First-principles data

According to r2SCAN on r2SCAN+rVV10 geometries, a C atom (in C8H24N4Ta; bonded to 3 H and N; one of 8 alike) of the adsorbed product of the step O-H* + Ta(NMe2)5 → O-Ta(NMe2)4* + HNMe2 on Ge(100)-(2×1) with one OH and one H coadsorbed on each dimer in a non-alternating arrangement along the row (adsorption density 0.78 nm⁻²) (remark: the product may have lower forms) has a ground-state Bader charge of C of 0.41 e, a QTAIM charge of C in the presence of the core hole, including the hole's charge of -0.74 e, an adsorbate's uptake of Bader electrons in response to core ionisation (overstates the charge transfer) of 0.12 and a highest minus lowest initial-state C 1s core-level shift (CLS) among like atoms of 0.52 eV.